Simulation summary

InAl4N2As3 (I-4m2) by PBEsol -> density of states within about 0.2 eV of the Fermi level 0.128 states/eV per atom
TiSnO (P3m1), fixed HfSnO cell by vdW-DF3-opt2 -> density of states within about 0.2 eV of the Fermi level 0.949 states/eV per atom, mean Fermi velocity 2.706 10⁵ m/s
D022 NbGa3, +1.6% [001] uniaxial strain, lateral dimensions fixed by r2SCAN -> density of states within about 0.2 eV of the Fermi level 0.144 states/eV per atom, Drude plasma energy (in the basal plane) 2.061 eV, resistivity times mean free path, ρλ (mean over directions) 50.69 10⁻¹⁶ Ω m², resistivity times mean free path, ρλ (in the basal plane) 59.41 10⁻¹⁶ Ω m², resistivity times mean free path, ρλ (along c) 39.18 10⁻¹⁶ Ω m², energy relative to the unstrained cell 3.321 meV/atom
MgScZr2 (P4mm) by LAK -> density of states within about 0.2 eV of the Fermi level 1.132 states/eV per atom, mean Fermi velocity 2.000 10⁵ m/s